Computed values

| Formula | Space group | Method | Theoretical minimum vertical gap between the valence and conduction bands [eV] |
|---|---|---|---|
| KCo2O3 | Cc | r²SCAN+U | 1.52 |